We ran DFT (r2SCAN) on intergranular diffusion of H along the Σ9 (114)[1-10] symmetric tilt boundary in bcc W (remark: this method missed its lab check) and found that its relative stability of substitutional H (energy above the lowest-energy H state there) is 1.99 eV and its energy of the H interstitial relative to the lowest-energy H configuration there is 0.00 eV. We ran RPBE on H diffusion along the coincidence interface of Ru(0001) with N-terminated TiN(111) (periodic interface cell with 16:13 surface cells, 13.9° between the lattices, TiN strain 0.3% × 0.3%) (remark: the same calculation in r2SCAN missed its lab check; an idealized interface) and found that its relative stability of substitutional H (energy above the lowest-energy H state there) is 0.17 eV and its energy of the H interstitial relative to the lowest-energy H configuration there is 0.00 eV.